Calculated properties

DFT (PBEsol) run on Y2InGaO6 (space group R3, rhombohedral) finished: formation enthalpy = -2.66 eV/atom
LAK run on Na2BiSbO4 (space group C2, monoclinic), C2 atomic arrangement with 67% mixed pairs (remark: doubtful: it includes the strain energy of another functional's geometry) finished: formation enthalpy = -1.64 eV/atom
r²SCAN+rVV10 run on Ni3AlBi (space group P-6m2, hexagonal) (remark: doubtful: it includes the strain energy of another functional's geometry) finished: formation enthalpy = 0.05 eV/atom
r2SCAN meta-GGA run on Re3Mn3In2C2 (space group P4mm, tetragonal) (remark: not the ground state; doubtful) finished: formation enthalpy = 0.13 eV/atom
DFT (PBEsol) run on TiAl2 (space group Fm-3m, cubic) finished: formation enthalpy = 0.28 eV/atom
PBE+D3(BJ) run on Al4P3As (space group Cm, monoclinic) (remark: doubtful: it includes the strain energy of another functional's geometry) finished: formation enthalpy = -0.53 eV/atom
PBE+D3 run on 6H-zinc sulfide, initially P63mc, polymorph 2 finished: formation enthalpy = -0.88 eV/atom; vs measured: ZnS (zincblende, F-43m): formation enthalpy = -206 kJ/mol (298.15 K)
PBE+U run on BaSrCrO4 (space group Pna2_1, orthorhombic) finished: formation enthalpy = -2.75 eV/atom
r2SCAN meta-GGA run on Hf2VTiO8 (space group Pmm2) (remark: doubtful: it includes the strain energy of another functional's geometry) finished: formation enthalpy = -3.22 eV/atom
DFT-LDA run on TaMoS3Se (space group P3m1, trigonal) (remark: doubtful: it includes the strain energy of another functional's geometry) finished: formation enthalpy = -1.06 eV/atom
DFT (PBE) run on CoAuSi2 (space group Pmn2_1, orthorhombic) finished: formation enthalpy = -0.13 eV/atom
DFT (PBE) run on Ta11V2Fe6Co7 (space group R-3m, rhombohedral) finished: formation enthalpy = -0.18 eV/atom